Calculated properties

LC-ωPBE-D3(BJ)/SMD//B3LYP-D4 run on the aqueous cleavage of the Sc-O bond of Sc(OH)2(H2O)-OSc(OH)2(H2O) (a cluster model of Sc2O3) by H3PO4, 3 further explicit waters, etchant at 1 mol/L, a path on which the metal first binds the new group (remark: this method missed its lab check; includes the metal's uptake of water; the metal may hold too few waters; forms with a further bridge, which can be much lower, were left out) finished: Gibbs free energy ΔG at 25 °C of the second transition state, in which the Sc–O bond breaks and H is transferred, referenced to infinitely separated reactants = -110.3 kJ mol⁻¹
LC-ωPBE-D3(BJ)/SMD//B3LYP-D4 run on Si(OSiH3)2F-OSiH3 + NH2OH(aq) (Si–O cleavage, attack via the etchant's O, SiO2 cluster model), 3 extra explicit H2O, [etchant] = 1 M, associative pathway (remark: this method missed its lab check; in ωB97M-V/SMD it lies below a neighboring minimum, so is no barrier from that side) finished: G_rel of the 2nd TS (H transfer, 25 °C, reference: reactants at infinite separation) = 67.8 kJ mol⁻¹, Gibbs energy ΔG of the Si–O bond-breaking transition state TS3 at 25 °C referenced to infinitely separated reactants = 76.0 kJ mol⁻¹
r²SCAN-D4/SMD//B3LYP-D4 run on hydrolysis of the Ge–O bond of Ge(OH)3-OH in aqueous solution, pure water, 3 explicit water molecules added, via the associative pathway (remark: this method missed its lab check; in ωB97M-V/SMD it lies below a neighboring minimum, so is no barrier from that side) finished: ΔG(TS2, 2 H transfers) vs. separated reactants at 25 °C = 39.3 kJ mol⁻¹, Gibbs free energy of TS3 (2 H transfers) relative to the separated reactants at 25 °C = 39.9 kJ mol⁻¹, G(TS4) − G(separated reactants) for Ge-O cleavage at 25 °C = 28.6 kJ mol⁻¹
LC-ωPBE-D3(BJ)/SMD//B3LYP-D4 run on Sn–O bond cleavage in the tin silicate cluster model SnF3–OSi(OH)3 by HF with H3O⁺ in aqueous solution, 3 extra explicit H2O, [preassociated etchant] = 1 M, via initial coordination of the entering group to the metal (remark: this method missed its lab check; in ωB97M-V/SMD it lies below a neighboring minimum, so is no barrier from that side; includes the metal's uptake of water; the metal may hold too few waters; forms with a further bridge, which can be much lower, were left out) finished: G_rel of the 2nd TS (H transfer, 25 °C, reference: reactants at infinite separation) = -94.7 kJ mol⁻¹
PBE0-D3(BJ)/SMD//B3LYP-D4 run on aqueous cleavage of the Ge-Ge bond of GeH3-GeH3 (a cluster model of germanium) by OH⁻ with N(CH3)4⁺, direct mechanism with no adduct intermediate, 3 additional explicit waters, preformed etchant complex at 1 mol/L (remark: this method missed its lab check; a structure keeps a stray imaginary mode) finished: G_rel of the 2nd TS (H transfer, 25 °C, reference: reactants at infinite separation) = 96.1 kJ mol⁻¹
PBE0-D3(BJ)/SMD//B3LYP-D4 run on the aqueous cleavage of the Si-O bond of Si(OH)2-O in the ring Si(OH)2O(SiH2O)4 (a cluster model of SiO2) by HF with HCl, 3 further explicit waters, etchant at 1 mol/L, its parts already together, associative path (remark: this method missed its lab check; in ωB97M-V/SMD it lies below a neighboring minimum, so is no barrier from that side) finished: G_rel of the 2nd TS (H transfer, 25 °C, reference: reactants at infinite separation) = 41.6 kJ mol⁻¹
ωB97M-V/C-PCM//B3LYP-D4 run on aqueous cleavage of the Si-Si bond of Si(OH)3-SiH2PH2 (a cluster model of phosphorus-doped silicon) by OH⁻, 3 extra explicit H2O, [etchant] = 1 M, associative pathway (remark: this method missed its lab check; in ωB97M-V/SMD it lies below a neighboring minimum, so is no barrier from that side) finished: Gibbs free energy of TS2 (Si–Si bond cleavage) relative to the separated reactants at 25 °C = 3.1 kJ mol⁻¹
r²SCAN-D4/SMD//B3LYP-D4 run on the aqueous cleavage of the Si-N bond of Si(NHSiH3)2F-NHSiH3 (a cluster model of silicon nitride) by acid hydrolysis with H3O⁺, 3 further explicit waters, etchant at 1 mol/L, associative path (remark: this method missed its lab check; in ωB97M-V/SMD it lies below a neighboring minimum, so is no barrier from that side) finished: G_rel of the 2nd TS (H transfer, 25 °C, reference: reactants at infinite separation) = 23.0 kJ mol⁻¹, ΔG(TS3, H transfer) vs. separated reactants at 25 °C = 18.1 kJ mol⁻¹